Simulation summary

Within a learned potential, quasi-harmonic to first order, on a structure that the potential relaxed and DFT didn't, Li5NdB16O28 [P1] is found to have a mean linear thermal expansion at 300 K by a learned potential of 5.7 10⁻⁶/K, a mean linear thermal expansion from 300 to 1000 K by a learned potential of 7.5 10⁻⁶/K, a mean Grüneisen parameter at 300 K by a learned potential of 0.39 and a thermal pressure coefficient at 300 K by a learned potential of 0.90 MPa/K.
Within r2SCAN+rVV10, LiMgGaAs2 [Fdd2] is found to have an energy of formation of -0.6 eV per atom.
Within DFT-r2SCAN, perovskite CaHfS3 is found to have a net moment of 0.0 μB per atom.
Within r2SCAN+rVV10, ordered Mg0.5Zn0.5As2 [F222] is found to have a volume of 22 Å³ per atom.